Calculated properties

At the DD-PBE0 on HSE06 geometries level, a H–vacancy defect pair (H<sub>i</sub>–V<sub>C</sub>) in 4H-SiC (4H polytype, charge 0, spin 1/2, on the quasi-cubic site of C, about Cs symmetry, nucleus: Si with 1 H at 1.56 Å and 3 C at 1.86 to 1.88 Å, 3.26 Å from the atom with the most spin) (remark: the isotropic part lacks core polarization) shows a ²⁹Si isotropic hf coupling (A<sub>xx</sub> + A<sub>yy</sub> + A<sub>zz</sub>)/3 of -151 MHz and an A<sub>dip</sub>(²⁹Si) (A∥ = A<sub>iso</sub> + 2A_dip) of -21.8 MHz.
At the HSE06 level, Re on La's site in hexagonal La2O3 [P-3m1] (remark: a further charge may be stable) shows a maximum stable charge state of 4 e and a lowest stable defect charge state of -4 e.